We ran r²SCAN on orthorhombic Bi5Fe8Mn4Si4W2 (Cmmm, No. 65) and found that its volume per atom is 17 Å^3/atom.

We ran r2SCAN+D4 on Al2GeSe4 (P-3m1) and found that its volume per atom is 25 Å^3/atom.